Computed values

Compound  Space group  Method  Formation energy [eV/atom]
Rb₂HgP  R3̄m  r2SCAN+rVV10  -0.4
Ir4Si3  Ia-3d  DFT (r2SCAN)  -0.6
Ga₅Ge₃  Cmcm  DFT (r2SCAN)  0.1
MgRu₅  C2/m  DFT (r2SCAN)  0.0
GaAt₃  C2/m  r2SCAN+rVV10  -0.3
CoPtBe₂  Fm3̄m  DFT (r2SCAN)  -0.6
BeGeW₂Te₆  P1  r2SCAN+rVV10  -0.1
ZnBe₄Te₅  C2  r2SCAN+rVV10  -0.5
ZnAl₂B₂ON₄  P2₁  DFT (r2SCAN)  -1.4
TiFeRh₃ZnAl₂  Pmm2  DFT (r2SCAN)  -0.8
Ni₂Pd₆Te  I4/mmm  DFT (r2SCAN)  -0.1
Ba₂CuTaTe₅  Pm  DFT (r2SCAN)  -1.0
Ba₂RuO₆  Cmcm  DFT (r2SCAN)  -1.9
Co₃TiS₅  I4̄  r2SCAN+rVV10  -0.8
Mn₂SiO₅  Pnnm  r2SCAN+U  -2.4
MoNSeO₇  P2₁  r2SCAN+rVV10  -1.1